DFT results

Within r2SCAN+rVV10, the reaction Si-O + NH3 → Si-NH2 + H-O of one molecule with one Si-O bond in amorphous-phase Si<sub>4</sub>O<sub>5</sub>N<sub>2</sub> (attack on Si bonded to 3 O and 1 N, cleaving one typical 1.61 Å bond to O that bridges 2 Si at 131°) (remark: this method missed its lab check on reaction energies; a learned potential made the glass; the attacked bond doesn't fully break) is found to have a ΔG<sub>rxn</sub> (25 °C, each gas at 1 bar) of 2.25 eV, a ΔG<sub>rxn</sub> (400 °C, each gas at 1 bar) of 2.87 eV and a ΔG<sub>rxn</sub> (900 °C, each gas at 1 bar) of 3.66 eV.

Within harmonic transition-state theory on RPBE//rev-vdW-DF2, the dissociation of adsorbed SiH<sub>2</sub>Cl<sub>2</sub> into adsorbed SiHCl<sub>2</sub> and H on Rh(211) (remark: it probably has a faster way to split; the saddle is mainly another motion than the bond's breaking; further bonds break past the saddle) is found to have a log10 of the site-normalized backward rate constant in s⁻¹ at unit coverages, 300 °C of -4.5 and a log10 of the reactive uptake coefficient per gas-surface collision at T = 300 °C of -6.8.

the gas-phase reaction Ir(MeCp)(CO)2 + H2 → IrH(CO)2 + MeCpH was studied in transition-state theory on CCSD(T)//PBE0-D3(BJ) (remark: not checked against measurements; the saddle lies below the separated products; oxidative addition wasn't searched), where its log10 of the pseudo-first-order rate constant in s⁻¹ at 100 Pa of co-reactant and 200 °C equals -14.2, its log10 of the pseudo-first-order rate constant in s⁻¹ at 100 Pa of co-reactant and 300 °C equals -11.1 and its log10 of the pseudo-first-order rate constant in s⁻¹ at 100 Pa of co-reactant and 400 °C equals -8.9.

Within scalar-relativistic r2SCAN, the calcium–tellurium neutral-atom pair in isolation (stationary Ca atom bombarded by Te at the stated lab energy, classical treatment, repulsive wall only, lowest state found) (remark: not checked against measurements) is found to have a nuclear stopping cross section per target atom at a projectile energy of 418 eV of 751 eV Å², a nuclear stopping cross section per target atom at a projectile energy of 1255 eV of 1330 eV Å², a nuclear stopping cross section per target atom at a projectile energy of 4184 eV of 2210 eV Å² and a nuclear stopping cross section per target atom at a projectile energy of 12551 eV of 3300 eV Å².

Within ωB97M-V//ωB97X-D3(BJ), the gas-phase dissociative electron attachment e⁻ + InMe(OMe)2 → InMe(OMe) + OCH3⁻ (remark: not checked against measurements) is found to have a thermochemical threshold at 0 K of 1.59 eV.

Within r2SCAN with HSE06 band edges, zirconium on the silicon site (Zr<sub>Si</sub>) in 4H-silicon carbide (Wyckoff 2a site with 4 C neighbours, mean distance 1.88 Å, under the most favourable growth conditions, Δμ_Zr = -2.01 eV and Δμ_Si = -0.59 eV relative to the elemental phases) (remark: the defect may not keep this charge in a larger cell; not checked against measurements) is found to have a defect formation energy at the valence band maximum (q = -1) of 6.78 eV.

the gas-phase dissociation TaEtCl → TaEt + Cl was studied in CCSD(T)//ωB97X-D3(BJ) (remark: not checked against measurements; a ground state's spin is unsure; spin-contaminated), where its bond dissociation energy (BDE) at 0 K equals 5.14 eV.

The etch step (*Ge)2GeF2 + HF(g) → (*Ge)GeF3 + *GeH (HF breaking the Ge-Ge back bond; once the site has reacted with 1 HF) on H-terminated Ge(100)-(2×1) (one H per dimer atom) (in-plane cell area of 1.28 nm²) was studied in r2SCAN+rVV10, where its ΔE<sub>ZPE</sub>, adsorbed reactant to TS equals -0.15 eV, its zero-point energy difference, transition state minus isolated reactants equals -0.08 eV, its zero-point energy term in the adsorption energy of the pre-reaction complex equals 0.07 eV and its vibrational zero-point correction to the product energy with respect to the infinitely separated reactants equals 0.01 eV.

Within r²SCAN, an ordered alloy with C on 1 of 8 Al sites in AlN (P63mc) (wurtzite structure, neutral Al7CN8 cell of symmetry P3m1, in shear on (10-10) along [-12-10], other stresses relaxed) (remark: run without spin, though a magnetic state lies lower at the highest stress) is found to have a length of the most stretched Al–N bond at 17.5% shear strain of 2.146 Å, a length of the most stretched Al–N bond at 19.2% shear strain of 2.219 Å, a length of the most stretched Al–N bond at 21% shear strain of 2.324 Å, a length of the most stretched Al–N bond at 22.8% shear strain of 2.431 Å and a length of the most stretched Al–N bond at 24.5% shear strain of 2.546 Å.

Within a collision-limit estimate on PBE0-D3(BJ), the gas-phase reaction GeH2(PH3) → GeH2 + PH3 (remark: not checked against measurements) is found to have a maximum possible log10 k∞ at 200 °C, k∞ in s⁻¹ of 5.7, a maximum possible log10 k∞ at 300 °C, k∞ in s⁻¹ of 7.6 and a maximum possible log10 k∞ at 400 °C, k∞ in s⁻¹ of 8.9.

Within r²SCAN, an O atom (bonded to 2 Ga and 1 Zn; to 1 Ga and 2 Zn without the defect; 2.66 Å from the defect) at an O vacancy holding one H (charge -1; as H on metal; the missing O was bonded to 2 In and 2 Zn; nearest metals In at 1.7 Å, Zn at 1.9 Å, Zn at 2.0 Å, Zn at 2.6 Å and Zn at 3.3 Å) in amorphous indium gallium zinc oxide with an atomic ratio of In:Ga:Zn = 1:1:2 (remark: not checked against measurements; a learned potential made the glass; it may ionize in a larger cell; metals trap two of the electrons, and in HSE06 such forms are almost never as stable as charge +1; includes a lasting rearrangement of the glass; without the cell's charged background, about 0.2 eV higher per unit of positive charge; with the core hole its sign may differ) is found to have an initial-state O 1s binding energy relative to the average for oxygen in the defect-free film of -0.45 eV and an initial-state contribution to the O 1s binding energy shift, referenced to the same atom with no defect present of 0.13 eV.

Within r2SCAN+rVV10, the reaction Ga* + Cl* + Hacac(g) → Ga(acac)* + HCl(g) at a top Ga atom (originally bonded to 3 N and 2 Cl) on GaN(0001), with three Cl for every four top Ga atoms (cell area 1.05 nm²) (remark: not checked against measurements; the polar slab has an unscreened field) is found to have a reaction energy of ligand uptake of -0.15 eV.